Simulation summary

GaAl2N3, (010)-oriented film, about 14 Å thick ({110} on the underlying cubic axes), with Sc for the outermost Al | HSEsol | calculated energy gap 3.26 eV
IrRhSn (Pnma) | HSE06 | calculated energy gap 0.00 eV
ReCr2O6 (P42/mnm), (101) surface, 8.0 Å film | r²SCAN+rVV10 | calculated energy gap 0.47 eV
Sc2RuPd (P4/mmm), (110) surface, 6.8 Å film | r2SCAN | calculated energy gap 0.00 eV
MnFeSn4 (I422), (100) surface, 6.5 Å film | r2SCAN | calculated energy gap 0.00 eV
BaRu2O6 (Pbam), (100) surface, 12.0 Å film | HSE06 | calculated energy gap 0.00 eV
Ni2CuAl4 (R3m), (11-20) surface, 5.5 Å film | HSE06 | calculated energy gap 0.00 eV
Ca2Pd2Ag (Immm), (100) surface, 8.9 Å film | r²SCAN+SOC | calculated energy gap 0.00 eV
Hf3Cu (P4/mmm) | r²SCAN+rVV10 | calculated energy gap 0.00 eV
RbPO3 (P21/c), (001) surface, 12.0 Å film | HSE06 | calculated energy gap 6.46 eV
Ti2Ga3 (P4/m), (110) surface, 17.6 Å film | BEEF-vdW | calculated energy gap 0.00 eV
ZrTiSSe3 (P1) | HSE06+D3(BJ) (remark: doubtful) | calculated energy gap 0.22 eV
Mo2ReSSe5 (Cm), free-standing 2D crystal, 1 layer | HISS | calculated energy gap 0.00 eV
Cs2TiF4Cl2 (C2/m), (010) surface, 10.3 Å film | HISS+SOC | calculated energy gap 5.45 eV
Ti2TaCu6 (P6/mmm), (10-10) surface, 12.6 Å film | HISS | calculated energy gap 0.00 eV
Pb3Sn2S2Te3 (Cm), (010) surface, 4.4 Å film | HSE06 | calculated energy gap 1.74 eV